Simulation summary

r2SCAN meta-GGA run on low-density amorphous InGaZnO4 (5.53 g/cm³), O atom (bonded to 1 In, 1 Ga and 1 Zn; 2.50 Å from the defect) at an O vacancy with one H 2.7 Å away (charge -1; as H on metal; the missing O was bonded to 2 In and 1 Zn; the metals nearest to the vacant site are Zn at 1.7 Å, In at 1.7 Å, In at 2.3 Å, Zn at 3.2 Å and In at 3.3 Å) (remark: such values missed their lab check; a learned potential made the glass; metals trap two of the electrons, and in HSE06 such forms are almost never as stable as charge +1) finished: ¹⁷O C_Q = 5.54 MHz, asymmetry ηQ of the quadrupole coupling tensor = 0.39